## Hf₃Ti₂CN₄ [P6̄m2, No. 187]
PET-OMat-S (machine-learned potential) results
lowest optical phonon at the zone centre (negative if imaginary): 49.70 cm⁻¹

## Ga₂AgCaGe [I4mm, No. 107]
r²SCAN results
phonon-limited resistivity at 300 K: 19 μΩ cm

## TaNb₄CN₄ [P6̄m2, No. 187]
r2SCAN-L results
volume: 11 Å³/atom

## Al₂Se₂Te [I4₁md, No. 109], P = 2 GPa
r²SCAN results
volume: 27 Å³/atom

## La6SbAs2Te3 [C2/m]
HSE results
volume: 32 Å³/atom

## K3In2I5 [C2/m], on the lattice of Tl3In2I5
HSE results
mean distance to the nearest neighbour: 3.530 Å
mean distance from the K site to its 6 nearest neighbours: 3.545 Å

## PtV [P4/mmm, No. 123], ε_biax = +2% in the (001) plane, all other strains zero
GGA-PBEsol results
lowest optical phonon at the zone centre (negative if imaginary): 161.2 cm⁻¹

## AuSbS₂ [P1̄, No. 2]
evGW0@r2SCAN results
computed band gap: 1.5 eV

## scheelite-type YAsO4 [I41/a]
r²SCAN results
energy of formation: -2.6 eV/atom

## MgHg4S4Se [R3m]
GGA-PBEsol results
lowest optical phonon at the zone centre (negative if imaginary): 19.01 cm⁻¹

## GaLi₂LuS₄ [I4̄, No. 82]
r2SCAN+D4 results
static permittivity: 7

## TiMgF₆ [C2/m, No. 12]
mBEEF results
remark: doubtful
computed smallest direct gap: 5.223 eV